* alpha-quartz GeO₂, Br diffusing interstitially, path: the lowest for long-range travel along one line, charge -1: DFT (PBEsol) (remark: a rival form or path lies close; not checked against measurements) volume of migration, defined as +∂Em/∂p 9.3 Å^3, strain derivative of the migration barrier for biaxial strain in the (001) plane (tensile positive) -48 meV/%, (∂Em/∂ε)_min over orientations, uniaxial stress along [100], tension positive -51 meV/%, maximum strain derivative of the migration barrier over orientations, uniaxial stress along [100] (tensile strain positive) 5 meV/%
* zinc-blende GaAs, K diffusing interstitially, path: the lowest for long-range travel, charge +1: DFT (r2SCAN) (remark: this method missed its lab check) volume of migration, defined as +∂Em/∂p 3.1 Å^3, rate of change of the diffusion barrier with equibiaxial tensile strain in the (001) plane, lowest value over orientations -53 meV/%, rate of change of the diffusion barrier with equibiaxial tensile strain in the (001) plane, highest value over orientations 6 meV/%, (∂Em/∂ε)_min over orientations, uniaxial stress along [110], tension positive -101 meV/%, maximum strain derivative of the migration barrier over orientations, uniaxial stress along [110] (tensile strain positive) 53 meV/%
* fcc Pt, Ni–vacancy pair moving on the Pt sublattice, path: the lowest for long-range travel: RPBE (remark: a rival form or path lies close; the same calculation in PBEsol missed its lab check) volume of migration, defined as +∂Em/∂p 2.2 Å^3, rate of change of the diffusion barrier with equibiaxial tensile strain in the (111) plane, lowest value over orientations -48 meV/%, rate of change of the diffusion barrier with equibiaxial tensile strain in the (111) plane, highest value over orientations -15 meV/%, (∂Em/∂ε)_min over orientations, uniaxial stress along [100], tension positive -67 meV/%, maximum strain derivative of the migration barrier over orientations, uniaxial stress along [100] (tensile strain positive) 25 meV/%
* B1 N1 (F-43m, cubic), Ar diffusing interstitially, path: the lowest for long-range travel, charge 0: DFT (r2SCAN) (remark: a rival form or path lies close; not checked against measurements) volume of migration, defined as +∂Em/∂p 0.8 Å^3, rate of change of the diffusion barrier with equibiaxial tensile strain in the (001) plane, lowest value over orientations -145 meV/%, rate of change of the diffusion barrier with equibiaxial tensile strain in the (001) plane, highest value over orientations 27 meV/%, (∂Em/∂ε)_min over orientations, uniaxial stress along [110], tension positive -203 meV/%, maximum strain derivative of the migration barrier over orientations, uniaxial stress along [110] (tensile strain positive) 230 meV/%
* bcc Ta, vanadium–vacancy pair moving on the Ta sublattice, path: the lowest for long-range travel: RPBE (remark: a rival form or path lies close; the same calculation in PBEsol missed its lab check) volume of migration, defined as +∂Em/∂p 1.9 Å^3, rate of change of the diffusion barrier with equibiaxial tensile strain in the (110) plane, lowest value over orientations -28 meV/%, rate of change of the diffusion barrier with equibiaxial tensile strain in the (110) plane, highest value over orientations -16 meV/%, dE_m/dε (uniaxial stress ∥ [100], tensile ε > 0) -5 meV/%
* fcc Ni, Zr–vacancy pair moving on the Ni sublattice, path: the lowest for long-range travel: RPBE (remark: this method missed its lab check) volume of migration, defined as +∂Em/∂p 2.5 Å^3, rate of change of the diffusion barrier with equibiaxial tensile strain in the (111) plane, lowest value over orientations -56 meV/%, rate of change of the diffusion barrier with equibiaxial tensile strain in the (111) plane, highest value over orientations -24 meV/%, (∂Em/∂ε)_min over orientations, uniaxial stress along [100], tension positive -84 meV/%, maximum strain derivative of the migration barrier over orientations, uniaxial stress along [100] (tensile strain positive) 55 meV/%
* wurtzite BeO (P6₃mc, hexagonal), Cd–vacancy pair moving on the Be sublattice, path: the lowest for long-range travel within one plane, charge -2: DFT (r2SCAN) (remark: a rival form or path lies close; not checked against measurements) volume of migration, defined as +∂Em/∂p 1.0 Å^3, strain derivative of the migration barrier for biaxial strain in the (001) plane (tensile positive) 43 meV/%, (∂Em/∂ε)_min over orientations, uniaxial stress along [100], tension positive -20 meV/%, maximum strain derivative of the migration barrier over orientations, uniaxial stress along [100] (tensile strain positive) 88 meV/%
* diamond (C), In–vacancy pair moving on the C sublattice, path: the lowest for long-range travel, charge -2: DFT (PBEsol) (remark: depends on the cell's size; the same calculation in r2SCAN missed its lab check) volume of migration, defined as +∂Em/∂p 6.0 Å^3, rate of change of the diffusion barrier with equibiaxial tensile strain in the (001) plane, lowest value over orientations -498 meV/%, rate of change of the diffusion barrier with equibiaxial tensile strain in the (001) plane, highest value over orientations 113 meV/%, (∂Em/∂ε)_min over orientations, uniaxial stress along [110], tension positive -246 meV/%, maximum strain derivative of the migration barrier over orientations, uniaxial stress along [110] (tensile strain positive) 287 meV/%
* cubic Sc₂O₃ (Ia-3, cubic), Zr–vacancy pair moving on the Sc sublattice, path: the lowest for long-range travel, charge -2: DFT (PBEsol) (remark: a rival form or path lies close; not checked against measurements) volume of migration, defined as +∂Em/∂p -4.8 Å^3, rate of change of the diffusion barrier with equibiaxial tensile strain in the (001) plane, lowest value over orientations -83 meV/%, rate of change of the diffusion barrier with equibiaxial tensile strain in the (001) plane, highest value over orientations 180 meV/%, (∂Em/∂ε)_min over orientations, uniaxial stress along [110], tension positive -81 meV/%, maximum strain derivative of the migration barrier over orientations, uniaxial stress along [110] (tensile strain positive) 138 meV/%
* rhombohedral LaAlO₃, S–vacancy pair moving on the O sublattice, path: the lowest for long-range travel, charge +2: DFT (r2SCAN) (remark: rough, as the host's stress is far from linear; a rival form or path lies close; an unconfirmed saddle; not checked against measurements) volume of migration, defined as +∂Em/∂p 2.3 Å^3, strain derivative of the migration barrier for biaxial strain in the (001) plane (tensile positive) -103 meV/%, (∂Em/∂ε)_min over orientations, uniaxial stress along [100], tension positive -86 meV/%, maximum strain derivative of the migration barrier over orientations, uniaxial stress along [100] (tensile strain positive) 25 meV/%